First-principles data

rev-vdW-DF2 with HSE06 band edges predicts that a copper substitutional on aluminum (CuAl) in Al5Y3O12 garnet (Wyckoff 16a site with 6 O neighbours, mean distance 1.92 Å, chemical potentials set to the elemental phases) (remark: not checked against measurements) has a ΔHf (EF = E_VBM + Eg/2) of 7.35 eV and a thermodynamically stable charge state at EF = E_VBM + Eg/2 of -1 e.

B3LYP-D4/C-PCM gives the intermediate in the aqueous oxidation of the Si-H bond of Si(OSiH3)3-H (a cluster model of silicon's native oxide) by H2SO5 (3 further explicit waters, etchant at 1 mol/L, its parts already together, multistep oxidation; at this point: adduct) a Si–H distance to the leaving group of 1.461 Å.

r²SCAN+rVV10 gives the band of the Si-O stretch of OH bonded to Si (mixed with the motion of the slab's own bonds; bend of OH bonded to Si; the higher in wavenumber of 2 such; 2 modes per cell) at the reacting site after the step O-H* + SiMe2(NMe2)2 → O-SiMe2(NMe2)* + HNMe2 on (101) surface of α-cristobalite SiO2 with 4.9 Q³ silanols/nm² (supercell cross-section 1.6 nm²) (remark: not checked against measurements; the product may have lower forms) an IR intensity per cell with the field normal to the surface of 85 km/mol.

HSE gives a rhenium substitutional on strontium (ReSr) in cubic TiSrO3 in Pm-3m, no. 221 (remark: spin-orbit coupling matters here, and is left out; less sure for a partly filled d or f shell; the host's gap is unsure) a (4+/2+) level relative to the valence band maximum of 2.41 eV, a (4+/2+) level's depth below the conduction band minimum of 0.92 eV, a (2+/+) level relative to the valence band maximum of 3.07 eV and a (2+/+) level's depth below the conduction band minimum of 0.26 eV.

r²SCAN molecular dynamics predicts that the B PKA in cubic BN in F-43m, no. 216 (primary knock-on atom with 4 bonds to N, initial kinetic energy 74 eV, directed along [0.34 0.92 -1], 49° from head-on with a bonded neighbor, aimed 0.6 Å wide of the B atom 2.5 Å ahead, one 184-atom simulation at 0 K) has a distance between the recoiling atom and its original site 2.17 fs into the recoil of 0.78 Å, a distance between the recoiling atom and its original site 3.13 fs into the recoil of 1.10 Å, a distance between the recoiling atom and its original site 4.45 fs into the recoil of 1.53 Å, a distance between the recoiling atom and its original site 6.97 fs into the recoil of 2.23 Å, a distance between the recoiling atom and its original site 10 fs into the recoil of 2.94 Å and a distance between the recoiling atom and its original site 15.13 fs into the recoil of 3.91 Å.

PBEsol ΔSCF on r²SCAN+rVV10 geometries predicts that an N atom (bonded to 2 C and Hf; accepting an H bond from O; one of 3 alike) of intact adsorbed Hf(NMe2)4 on AlN(0001), with OH on three in four of the top Al atoms and H2O on the rest (coverage 1.00 per nm²) (remark: not checked against measurements; the slab has an unscreened polarization field; the surface is metastable, as it has a lower form; at best metastable, as a reacted form is lower) has a N 1s XPS peak shift in binding energy, with N bonded to 2 C and one Hf in vapor-phase Hf(NMe2)4 set to zero of -0.38 eV.

B3LYP-D4/C-PCM predicts that the first transition state in the aqueous cleavage of the Si-O bond of Si(OSiH3)2(O⁻)-OSiH3 (a cluster model of SiO2 in an alkali) by HF2⁻ (3 further explicit waters, etchant at 1 mol/L, associative path; at this point: Si-F forms) (remark: continuum solvation is poor at so high a charge) has a Si–O distance to the leaving group of 1.645 Å, a magnitude of the imaginary wavenumber of 144 cm⁻¹, a forming Si–F bond distance of 2.184 Å and a forming bond–leaving group bond angle of 81 degrees.

r²SCAN gives CoAl in Pm-3m (under a constant hydrostatic pressure of 8 GPa, in shear on (110) along [001], other stresses relaxed, stress and strain counted from the hydrostatic state) (remark: run without spin, though a magnetic state lies lower at the highest stress) a d(Co–Al) of the most stretched bond at shear strain γ = 0% of 2.412 Å, a d(Co–Al) of the most stretched bond at shear strain γ = 1.4% of 2.429 Å, a d(Co–Al) of the most stretched bond at shear strain γ = 3.5% of 2.455 Å, a d(Co–Al) of the most stretched bond at shear strain γ = 7% of 2.503 Å, a d(Co–Al) of the most stretched bond at shear strain γ = 10.5% of 2.555 Å and a d(Co–Al) of the most stretched bond at shear strain γ = 14% of 2.611 Å.

rev-vdW-DF2 predicts that Ti(CH3)Cl adsorbed on the Si/Ti-terminated Ti5Si3(0001) surface (remark: the program warned about an electronic state) has a total net Bader charge summed over the adsorbate atoms of 0.03 e, a ΔΦ upon adsorption (1 adsorbate per 1.44 nm²) of -0.18 eV and a harmonic ν_max of the adsorbate of 2928 cm⁻¹.

PBEsol on rescaled r²SCAN geometries predicts that He bound to the N vacancy in cubic WN in Pm-3m, no. 221 (He coordinated by 5 N) (remark: not checked against measurements; a site further from the vacancy may bind it more) has an interstitial He–vacancy binding energy without zero-point correction (positive = attractive) of 0.03 eV and a zero-point-corrected vacancy binding energy E_bind of interstitial He (ZPE from r2SCAN, positive when binding is favorable) of 0.04 eV.

r²SCAN-D4//ωB97X-D3(BJ) predicts that gaseous IrCp(CO)(NCMe) (name: (acetonitrile)(carbonyl)(cyclopentadienyl)iridium) (remark: not checked against measurements) has a vertical ionization potential of 7.36 eV, an adiabatic IE with rearrangement upon ionization of 6.28 eV and an anion VDE of 2.16 eV.

r²SCAN predicts that Mo→Ru substitution (Mo in place of Ru) at the Σ3 (111)[1-10] symmetric tilt GB in CsCl-structure RuAl (solute coverage of one atom per 0.62 nm²) (remark: not checked against measurements) has a solute binding energy at the most stable site relative to a substitutional site in bulk RuAl, negative if bound of -0.77 eV.

rev-vdW-DF2//r²SCAN+rVV10 gives the reaction Si-H* + SiH3Me → Si-SiH2Me* + H2 (ligand exchange on a hydrogen-ended surface) on Si(100)-(2×1), with one H on each dimer atom (1.18 nm² cell) (remark: not checked against measurements; a lower path may exist) an intrinsic activation energy (adsorbed state to transition state) of 2.34 eV, a TS energy relative to isolated reactants of 2.08 eV and an effective barrier with desorption included (largest climb from any state to a later one along the reaction path) of 2.34 eV.

DD-r²SCAN gives the rhodium interstitial (Rh_i) in alpha-Al2O3 in R-3c, no. 167 (most stable geometry for each charge state) (remark: the supercell may bias an open shell's anisotropy; not checked against measurements) a strain derivative of the defect formation energy, dE_f/dε, for biaxial tension in the (001) plane, q = +1, EF at the VBM of -280 meV/% and a dE_f/dε (uniaxial stress ∥ [100], tensile ε > 0, q = +1, EF = E_VBM) of -99 meV/%.

HSE06 on r²SCAN geometries predicts that a Ga atom (bonded to 5 O; 3.18 Å from the defect) at an O vacancy (charge +2; the missing O was bonded to 2 Ga and 1 Zn; nearest metals Ga at 1.8 Å, Zn at 2.4 Å, Ga at 2.5 Å, Ga at 3.2 Å and Ga at 3.5 Å) in amorphous Ga-Zn-O with Ga:Zn = 5:1 (remark: such values missed their lab check; a learned potential made the glass) has a ⁷¹Ga C_Q of 15.5 MHz.

optB88-vdW//rev-vdW-DF2 predicts that the reaction Ir(EtCp)(chd)* + O* → Ir(cyclo[CH2CHCHCHCHCH])(EtCp)* + OH* on Ir(100) (chd: 1,3-cyclohexadiene) (remark: this method puts whole depositions too far uphill; an adsorbed state has a lower form, perhaps behind a barrier; an adsorbate's ring lies on the surface, and has nearly left its metal) has a reaction energy relative to isolated adsorbed species, without coadsorbate interactions of -3.75 eV.